Computed values

aqueous Si–N cleavage of the Si(NH₂)F₂-NH₂ cluster model of SiN_x with water as the reactant and H₃PO₄ as the promoter, 3 further explicit waters, etchant at 1 mol/L, associative path by PBE0-D3(BJ)/SMD//B3LYP-D4 (remark: this method missed its lab check; in ωB97M-V/SMD it lies below a neighboring minimum, so is no barrier from that side) => Gibbs energy of the fourth transition state relative to the separated reactants (H transfer, 25 °C) -85.5 kJ/mol
Cu₂O(100) with bridging OH at an areal density of 5.6/nm², standing in for copper's native oxide, H2O adsorbed on a full inhibitor layer of (dimethylamino)trimethylsilane (bound by SiMe3(NMe2) + H* → SiC3H9* + C2H7N; 2.8 per nm²), 1.43 nm² cell by optB88-vdW//r2SCAN+rVV10 (remark: r2SCAN+rVV10 missed its lab check on layers' densities and losses) => molecular adsorption energy (negative if bound) -0.16 eV
amorphous SiO₂ with 1.4 × 10¹⁴ free OH groups/cm², etch step (*O)3Si(OH) + HF(g) + H2O(g) → (*O)2SiF(OH) + *OH + H2O(g) (HF breaking the Si-O back bond, with H2O as the proton's relay), at the Si that starts bonded to O at 1.62, O at 1.63, O at 1.65 and O at 1.66 Å, whose 1.66 Å bond breaks, 1.45 nm² cell by HSE06-D3(BJ)//r2SCAN+rVV10 with a ωB97M-V cluster correction (remark: r2SCAN+rVV10 missed its lab check on barriers; one patch of a glass that a learned potential made; one site of one small amorphous model; other bonds change too; the surface is metastable, as it has a lower form) => overall barrier (largest rise from any state to a later one, desorption included) 0.60 eV
RhAl [Pm-3m], free-standing 0.49 nm diameter [110] nanowire, 6 atoms per repeat, as Al3Rh3, 300 K, current along the wire by RPBE on rescaled r2SCAN geometries (remark: not checked against measurements; gapped, so only thermal carriers conduct and the value is very unsure) => ballistic conductance 0.123 G₀, ballistic conductance per cross-sectional area 0.0491 ×10¹⁵ S/m², ratio to the bulk's ballistic conductance per area 0.117, ratio to the bulk's conductivity (at the same constant relaxation time) 0.0525
the fcc Ir(111) / 3.5 C atoms per nm² / fcc Ir(111) junction, listed from the bottom up, close-packed rows parallel, the two leads aligned by RPBE (remark: the same calculation in r2SCAN missed its lab check; an idealized interface) => work of separation (at the weakest cut) 3.60 J/m²
a-InGaZnO₄, Zn atom (bonded to 4 O and 1 H; to 5 O without the defect; 2.15 Å from the defect) at an O vacancy holding one H (charge +1; as H on metal; the missing O was bonded to 1 In, 2 Ga and 1 Zn; nearest metals Ga at 1.8 Å, Zn at 2.1 Å, In at 2.3 Å, Ga at 2.3 Å and Ga at 3.4 Å) by r2SCAN (remark: such values missed their lab check; a learned potential made the glass) => quadrupole coupling C_Q of ⁶⁷Zn 29.1 MHz, field-gradient asymmetry η 0.18
amorphous indium gallium oxide (In:Ga = 1:1 in atomic ratio) with interstitial hydrogen, mean over sites by r2SCAN (remark: a learned potential made the glass; not checked against measurements) => lowest single-hop barrier (charge +1, the proton moves to another O) 0.70 eV
amorphous In-Zn-O with In:Zn = 1:1, Zn atom (bonded to 4 O; 2.78 Å from the defect) at interstitial H (charge -1; as H on metal; nearest metals Zn at 1.7 Å, In at 1.8 Å, Zn at 2.7 Å, Zn at 2.8 Å and Zn at 2.8 Å) by HSE06 on r2SCAN geometries (remark: such values missed their lab check; a learned potential made the glass; usually not the lowest form at this charge) => quadrupole coupling C_Q of ⁶⁷Zn 23.3 MHz